DFT results

According to HSE06 ΔSCF, an O atom (bonded to 3 Al at 1.74 to 1.87 Å; 5.4 Å into the amorphous Al2O3 from the interface) in a stack of Al2O3 on the cation-terminated In0.5Ga0.5As(001) surface (remark: atoms' shifts narrowly missed their lab check; one small model of the interface; the alloy is an ordered stand-in) has a ΔBE(O 1s) vs. the amorphous Al2O3 interior mean of -0.49 eV.